First-principles data

At the r2SCAN+rVV10 level, the reaction Ru(C6H6)(chd·H)* + H2 → RuH(C6H6)(chd·H)* + H* (with that H on an atom that held the fragment) on amorphous HfO₂ carrying chemisorbed O-Ru(C₆H₆)(chd·H)* (from Ru(C₆H₆)(chd) + O-H*, H added to chd), 6.7 OH per nm² (1.19 nm² supercell) (remark: one patch of a glass that a learned potential made) shows a length of the H-O bond created by the reaction, measured in the product of 0.97 Å and a length of the Ru-H bond created by the reaction, measured in the product of 1.63 Å.
At the r2SCAN+rVV10 level, the reaction O-H* + RuO4 → O-RuO3(OH)* on rutile SnO₂(110) with 4.7 nm⁻² terminal OH and 4.7 nm⁻² bridging OH (1.29 nm² supercell) (remark: includes a surface proton's move; sensitive to the slab's thickness; the product is barely a minimum) shows a length of the H-O bond created by the reaction, measured in the product of 0.99 Å and a length of the Ru-O bond created by the reaction, measured in the product of 2.15 Å.
According to r2SCAN+rVV10, the reaction Ru(PhEt)(Et-chd) → C16H21Ru* + H* (by C-H scission, and then H2O leaves to the gas, taking the surface's OH with it; Ru(PhEt)(Et-chd) = (1-ethyl-1,4-cyclohexadiene)(ethylbenzene)ruthenium) on wurtzite-type CoO(0001) surface with a bridging OH coverage of 5.7 nm⁻² (model of the native oxide of Co) (1.40 nm² supercell) has a length of the H-O bond created by the reaction, measured in the product of 0.97 Å and a length of the C-Co bond created by the reaction, measured in the product of 2.04 Å.
At the r2SCAN+rVV10 level, the reaction O-H* + RuO4 → O-RuO3(OH)* on a-InGaZnO₄ with a surface OH coverage of 6.9 per nm² (1.16 nm² supercell) (remark: one patch of a glass that a learned potential made; the slab has a lower form) shows a length of the H-O bond created by the reaction, measured in the product of 0.97 Å and a length of the Ru-O bond created by the reaction, measured in the product of 1.91 Å.
At the r2SCAN+rVV10 level, the reaction Ru(EtCp)* + H2 → RuH(EtCp)* + H* (with that H on an atom that held the fragment) on hydroxylated monoclinic ZrO2(-111), with 4.5 bridging OH per nm², carrying the product of O-H* + Ru(EtCp)(dmpd) → O-Ru(EtCp)* + Hdmpd (1.33 nm² supercell) (remark: the reference surface relaxed to a lower form; the surface rearranged as it relaxed) shows a length of the H-O bond created by the reaction, measured in the product of 0.96 Å and a length of the Ru-H bond created by the reaction, measured in the product of 1.71 Å.
According to r2SCAN+rVV10, the reaction C10H23Si* + H2O → C10H24OSi + H* at a full inhibitor layer of (dimethylamino)dimethyl(octyl)silane (bound by SiMe2(nOct)(NMe2) + H* → SiC10H23* + C2H7N; 2.8 per nm²) on a-SiO₂ with a surface OH coverage of 4.1 per nm² (1.45 nm² supercell) (remark: one patch of a glass that a learned potential made; the reference surface relaxed to a lower form; the slab has a lower form) has a length of the H-O bond created by the reaction, measured in the product of 0.97 Å.
At the r2SCAN+rVV10 level, the reaction MoOCl3* + H2 → MoHCl3(OH)* on a-TiO₂ (4.1 OH/nm²) bearing O-MoOCl₃* from O-H* + MoOCl₄ → O-MoOCl₃* + HCl (1.46 nm² supercell) (remark: one patch of a glass that a learned potential made) shows a length of the H-O bond created by the reaction, measured in the product of 0.97 Å and a length of the Mo-H bond created by the reaction, measured in the product of 1.67 Å.
At the r2SCAN+rVV10 level, the reaction RuO3(OH)* + H2 → (RuO3(OH)·H2)* (with its H-H bond parted) on disordered RuO2 layer on Ru(0001), with 3.8 OH per nm² (a model of ruthenium's native oxide), carrying the product of O-H* + RuO4 → O-RuO3(OH)* (1.57 nm² supercell) (remark: one patch of a glass that a learned potential made; the reference surface relaxed to a lower form; the surface rearranged as it relaxed) shows a length of the new H-O bond in the product (shorter of two) of 0.97 Å and a length of the new H-O bond in the product (longer of two) of 0.97 Å.
According to r2SCAN+rVV10, the reaction Si-H* + RuO4 → Si-(RuO4·H)* on (OH + H)/Si(100)-(2×1) (1 OH and 1 H per dimer, all OH on the same side of the row) (1.18 nm² supercell) (remark: a structure isn't fully relaxed; its electronic state is in doubt; other bonds change too) has a length of the H-O bond created by the reaction, measured in the product of 0.97 Å and a length of the O-Si bond created by the reaction, measured in the product of 1.64 Å.